formula & space group & method & result \\
\hline
In$_2$SeS$_2$ & #164 & r²SCAN+rVV10 & net spin moment 0.00 Bohr magnetons per atom \\
CsBa$_2$Ir & #63 & r²SCAN, from the Fermi surface & mean intraband plasma frequency at the r2SCAN level 2.11 eV \\